First-principles data

[DFT (PBEsol)] tetragonal TaCo3Al2 (P4/mmm, #123): V/N = 12.0 Å3/atom
[r²SCAN+rVV10] TiSnS2Se2 (C2/m), +0.8% biaxial strain in the (100) plane: V/N = 23.0 Å3/atom
[MACE-MPA-0 (machine-learned potential)] tetragonal Sc2Cu9Ga (P4/mmm, #123): V/N = 13.9 Å3/atom
[r2SCAN meta-GGA] tetragonal B2PSb (I-42d, #122): V/N = 14.5 Å3/atom
[rev-vdW-DF2] rhombohedral CdBi2S4 (R-3m, #166), +0.75% strain applied along the [1-100] axis: V/N = 24.5 Å3/atom
[DFT (PBEsol)] hexagonal Ti4NiGaN2 (P-6m2, #187): V/N = 12.1 Å3/atom
[SevenNet-0 (machine-learned potential)] orthorhombic Ag3BiSe4 (Pmm2, #25): V/N = 29.3 Å3/atom
[r²SCAN-L] ZrPt8 (I4/mmm): V/N = 16.1 Å3/atom